MoPd$_{4}$ (space group #139)
functional: PET-MAD-S 1.6 (machine-learned potential)
Voigt–Reuss–Hill shear modulus: 64.35 GPa
E$_{Hill}$: 172.7 GPa
second-order elastic constant C$_{11}$: 297.1 GPa
second-order elastic constant C$_{12}$: 94.35 GPa
second-order elastic constant C$_{13}$: 151.1 GPa
second-order elastic constant C$_{33}$: 252.4 GPa

Li$_{3}$MoO$_{3}$H$_{3}$ (space group #146)
functional: vdW-DF
Voigt–Reuss–Hill shear modulus: 19.56 GPa
E$_{Hill}$: 51.00 GPa
second-order elastic constant C$_{11}$: 94.84 GPa
second-order elastic constant C$_{12}$: 34.35 GPa
second-order elastic constant C$_{13}$: 18.77 GPa

Fe$_{5}$GaAl$_{4}$ (space group #123)
functional: SevenNet-l3i5 (machine-learned potential)
Voigt–Reuss–Hill shear modulus: 87.17 GPa
E$_{Hill}$: 225.3 GPa
second-order elastic constant C$_{11}$: 253.1 GPa
second-order elastic constant C$_{12}$: 147.7 GPa
second-order elastic constant C$_{13}$: 149.6 GPa
second-order elastic constant C$_{33}$: 229.5 GPa

W$_{3}$NbSi$_{8}$ (space group #65)
functional: MACE-MPA-0 (machine-learned potential)
Voigt–Reuss–Hill shear modulus: 179.0 GPa
E$_{Hill}$: 441.0 GPa
isotropic Poisson ratio (VRH): 0.232
longitudinal wave velocity of the polycrystalline aggregate: 7.656 km s⁻¹
polycrystalline shear wave velocity: 4.524 km s⁻¹
θ$_{D}$ from elastic constants: 622.8 K

Ca$_{6}$SiGeO$_{2}$ (space group #123)
functional: r²SCAN
Voigt–Reuss–Hill shear modulus: 55.59 GPa
E$_{Hill}$: 130.0 GPa
second-order elastic constant C$_{11}$: 142.3 GPa
second-order elastic constant C$_{12}$: 26.93 GPa
second-order elastic constant C$_{13}$: 26.98 GPa

Nb2RuMo (space group P4/mmm)
functional: PET-OMat-S (machine-learned potential)
Voigt–Reuss–Hill shear modulus: 83.72 GPa
E$_{Hill}$: 222.8 GPa
second-order elastic constant C$_{11}$: 363.7 GPa
second-order elastic constant C$_{12}$: 162.3 GPa
second-order elastic constant C$_{13}$: 133.8 GPa
second-order elastic constant C$_{33}$: 389.8 GPa

Co4AgCu (space group Amm2)
functional: PET-OMat-S (machine-learned potential)
Voigt–Reuss–Hill shear modulus: 53.60 GPa
E$_{Hill}$: 144.3 GPa
isotropic Poisson ratio (VRH): 0.346
longitudinal wave velocity of the polycrystalline aggregate: 4.964 km s⁻¹
polycrystalline shear wave velocity: 2.410 km s⁻¹
θ$_{D}$ from elastic constants: 350.1 K

Na2LiCoH6 (space group Fm-3m)
functional: PBEsol
Voigt–Reuss–Hill shear modulus: 36.55 GPa
E$_{Hill}$: 85.81 GPa
second-order elastic constant C$_{11}$: 83.92 GPa
second-order elastic constant C$_{12}$: 23.82 GPa
second-order elastic constant C$_{44}$: 41.65 GPa

SrNbPS2 (space group P4/mmm)
functional: SevenNet-l3i5 (machine-learned potential)
Voigt–Reuss–Hill shear modulus: 24.84 GPa
E$_{Hill}$: 67.86 GPa
second-order elastic constant C$_{11}$: 155.6 GPa
second-order elastic constant C$_{12}$: 47.65 GPa
second-order elastic constant C$_{13}$: 44.91 GPa
second-order elastic constant C$_{33}$: 172.6 GPa

BaScLiTe$_{3}$ (space group #11)
functional: PET-MAD-S 1.6+D3(BJ) (machine-learned potential)
Voigt–Reuss–Hill shear modulus: 21.03 GPa
E$_{Hill}$: 52.76 GPa
isotropic Poisson ratio (VRH): 0.254
longitudinal wave velocity of the polycrystalline aggregate: 3.538 km s⁻¹
polycrystalline shear wave velocity: 2.031 km s⁻¹
θ$_{D}$ from elastic constants: 213.7 K

Sc$_{4}$Sb$_{2}$PSe (space group #123), on the lattice of Sc4As2PSe
functional: PET-OMat-S (machine-learned potential)
Voigt–Reuss–Hill shear modulus: 52.90 GPa
E$_{Hill}$: 137.8 GPa
second-order elastic constant C$_{11}$: 283.8 GPa
second-order elastic constant C$_{12}$: 31.92 GPa
second-order elastic constant C$_{13}$: 32.51 GPa
second-order elastic constant C$_{33}$: 286.7 GPa

CuIn$_{3}$P$_{2}$Te$_{2}$ (space group #115)
functional: PBEsol
Voigt–Reuss–Hill shear modulus: 25.12 GPa
E$_{Hill}$: 65.82 GPa
second-order elastic constant C$_{11}$: 95.32 GPa
second-order elastic constant C$_{12}$: 30.86 GPa
second-order elastic constant C$_{13}$: 46.75 GPa
second-order elastic constant C$_{33}$: 80.29 GPa